| crystal | symmetry | case | theory | result |
|---|---|---|---|---|
| Pb₇SeTe₆ | C2/m | (001) in-plane biaxial strain of +1.6% | PBEsol | energy difference ΔE with respect to the unstrained lattice 3.862 meV/atom; mean in-plane stress (negative in compression) 1.175 GPa |
| Nb4CN3 | P-3m1 | +1% uniaxial strain along [0001] | SevenNet-0 (machine-learned potential) | energy difference ΔE with respect to the unstrained lattice 1.074 meV/atom; uniaxial stress (tension positive) 3.020 GPa |
| WO3 | Pm-3m | -1% biaxial strain in the (001) plane | AM05 | energy difference ΔE with respect to the unstrained lattice 6.583 meV/atom; mean in-plane stress (negative in compression) -7.360 GPa |
| ordered Si₀.₅Ge₀.₂₅Sn₀.₂₅ | P3m1 | +1% uniaxial strain parallel to [0001] | GFN1-xTB (tight binding) | energy difference ΔE with respect to the unstrained lattice 0.914 meV/atom; uniaxial stress (tension positive) 1.130 GPa |
| ordered PdGe₀.₅Si₀.₅ | Pmc2₁ | uniaxial strain ∥ [001]: +2%, transverse dimensions constant | PBEsol | energy difference ΔE with respect to the unstrained lattice 4.226 meV/atom; uniaxial stress (tension positive) 4.163 GPa |
| N₃NbTi₂ | P3̄m1 | (0001) in-plane biaxial strain of -1% | PET-OMat-S (machine-learned potential) | energy difference ΔE with respect to the unstrained lattice 2.440 meV/atom; mean in-plane stress (negative in compression) -4.032 GPa |
| Ba₄HfO₆ | R3̄c | uniaxial strain ∥ [0001]: +1.5%, transverse dimensions constant | SevenNet-l3i5 (machine-learned potential) | energy difference ΔE with respect to the unstrained lattice 2.419 meV/atom; uniaxial stress (tension positive) 2.676 GPa |
| N₃NbTa₂ | Cm | (001) in-plane biaxial strain of +1% | PBEsol | energy difference ΔE with respect to the unstrained lattice 4.694 meV/atom; mean in-plane stress (negative in compression) 7.186 GPa |
| AuLiSb | P4/nmm | (100) in-plane biaxial strain of -1% | MACE-MPA-0 (machine-learned potential) | energy difference ΔE with respect to the unstrained lattice 0.954 meV/atom; mean in-plane stress (negative in compression) -0.683 GPa |
| CoFe | Amm2 | uniaxial strain ∥ [001]: -1.5%, transverse dimensions constant | EAM (force field) | energy difference ΔE with respect to the unstrained lattice 2.695 meV/atom; uniaxial stress (tension positive) -5.142 GPa |
| ordered Ge₀.₇₅Si₀.₂₅ | P3m1 | +2.4% uniaxial strain parallel to [112̄0] | PET-OMAD-S (machine-learned potential) | energy difference ΔE with respect to the unstrained lattice 4.175 meV/atom; uniaxial stress (tension positive) 2.518 GPa |
| FeBi2Se4 | - | sheet, +1.5% biaxial strain in its plane | MACE-MPA-0 (machine-learned potential) | energy difference ΔE with respect to the unstrained lattice 2.851 meV/atom; avg. in-plane σ2D (tension > 0) 1.512 N/m |
| ordered Cd₀.₂₅Zn₀.₇₅S₀.₅Te₀.₅ | Cmm2 | (010) in-plane biaxial strain of -2% | Stillinger-Weber (force field) | energy difference ΔE with respect to the unstrained lattice 8.566 meV/atom; mean in-plane stress (negative in compression) -2.789 GPa |
| Hf2SnSiO8 | I-4m2 | +2% biaxial strain in the (001) plane | PBE | energy difference ΔE with respect to the unstrained lattice 9.812 meV/atom; mean in-plane stress (negative in compression) 6.195 GPa |
| Na3As | Fm-3m | -0.5% uniaxial strain along [110] | SevenNet-0+D3(BJ) (machine-learned potential) | energy difference ΔE with respect to the unstrained lattice 0.035 meV/atom; uniaxial stress (tension positive) -0.104 GPa |
| rhombohedral potassium hexafluoroarsenate | R3̄ | -3% uniaxial strain parallel to [112̄0] | PET-MAD-S 1.6 (machine-learned potential) | energy difference ΔE with respect to the unstrained lattice 1.410 meV/atom; uniaxial stress (tension positive) -1.157 GPa |
| ordered GaP₀.₅As₀.₅ | P3m1 | (0001) in-plane biaxial strain of -3% | PET-OMAD-S (machine-learned potential) | energy difference ΔE with respect to the unstrained lattice 21.62 meV/atom; mean in-plane stress (negative in compression) -5.606 GPa |
| CuAu-type Ga₀.₅In₀.₅P | - | (001) in-plane biaxial strain of +2.4% | GFN1-xTB (tight binding) | energy difference ΔE with respect to the unstrained lattice 7.832 meV/atom; mean in-plane stress (negative in compression) 2.122 GPa |
| S₃SeSnZr | P3m1 | (0001) in-plane biaxial strain of +1.5% | PET-MAD-S 1.6+D3(BJ) (machine-learned potential) | energy difference ΔE with respect to the unstrained lattice 4.842 meV/atom; mean in-plane stress (negative in compression) 2.136 GPa |
| niobium phosphide (NbP) | I4₁md | (100) in-plane biaxial strain of +0.5% | PBEsol | energy difference ΔE with respect to the unstrained lattice 0.629 meV/atom; mean in-plane stress (negative in compression) 1.589 GPa |
| MoN₃TaW | R3 | (0001) in-plane biaxial strain of +1.5% | PET-MAD-S 1.6 (machine-learned potential) | energy difference ΔE with respect to the unstrained lattice 8.190 meV/atom; mean in-plane stress (negative in compression) 8.221 GPa |
| ordered GaTe₀.₅Se₀.₅ | - | 2D form, +1.5% uniaxial strain along the shortest lattice vector | r2SCAN | energy difference ΔE with respect to the unstrained lattice 1.365 meV/atom; uniaxial stress as force per unit width (positive for tension) 0.984 N/m |
| ordered Mg₀.₅Zn₀.₅O | Cm | +1.5% [100]/[010] shear strain | rigid-ion Morse (force field) | energy difference ΔE with respect to the unstrained lattice 0.335 meV/atom; tangential stress 0.605 GPa |
| Al₂CoNi | P2/m | (010) in-plane biaxial strain of -1.5% | MACE-MPA-0 (machine-learned potential) | energy difference ΔE with respect to the unstrained lattice 4.835 meV/atom; mean in-plane stress (negative in compression) -4.244 GPa |